Task: estimate the DFT-r2SCAN result for the barium gold silicide Ba2AuSi2 in C2/m, No. 12.
Answer: mean Bader charge (Ba) 1.23 e, mean Bader charge (Au) -1.06 e and mean Bader charge (Si) -0.70 e